* low quartz (silicon dioxide), $\mathrm{Nb_{Si}}$ center, charge -1, spin 1, about C2 symmetry, nucleus: O with 2 Si at 1.61 to 1.62 Å, 3.53 Å from the atom with the most spin, mean of 2 alike: HSE06 hybrid DFT principal ¹⁷O hyperfine value (smallest in size) -0.32 MHz, principal ¹⁷O hyperfine value (middle in size) -0.33 MHz, principal ¹⁷O hyperfine value (largest in size) -1.04 MHz, core-polarization part of the isotropic ¹⁷O hyperfine coupling 0.02 MHz
* cyclo[CCHCHCHCHCH]* + O* → cyclo[CCCHCHCHCH]* + OH* on Ru(10$\bar{1}$5): r²SCAN+rVV10//rev-vdW-DF2 (remark: the same calculation in rev-vdW-DF2 missed its lab check) activation barrier from the separately adsorbed reactants 1.90 eV
* amorphous HfO2 with 6.7 OH per nm², reaction OH* + nPrCOOH → C4H7O2* + H2O (nPrCOOH = butanoic acid), 1.19 nm² cell, gas at 10 Pa: transition-state theory on optB88-vdW//r²SCAN+rVV10 (remark: not checked against measurements; an upper limit; one patch of a glass that a learned potential made; other bonds change too; with estimated vibrations) Arrhenius activation energy of desorption of the gaseous product (250 °C) 0.94 eV, log10 of the rate constant of desorption of the gaseous product in s⁻¹ (250 °C) 7.3
* InGaZnO$_{4}$ (amorphous, quench rate = 3 K/ps), O atom (bonded to 1 In, 2 Ga and 1 Zn at 1.93 to 2.40 Å), non-defective cell, melt-quench realization 4: LAK on r²SCAN geometries (remark: such values missed their lab check; a learned potential made the glass) quadrupole coupling C_Q of ¹⁷O -2.52 MHz
* Mo(CH3C(O)CC(CH3)O)(acac)2 adsorbed on Mo(110), acac: acetylacetonate: rev-vdW-DF2 (remark: some starts fell apart, so it may be short-lived) net Bader charge on the adsorbate -3.96 e, work function change on adsorption (one adsorbate per 1.75 nm²) -1.08 eV, highest harmonic wavenumber of the adsorbate 3062 cm-1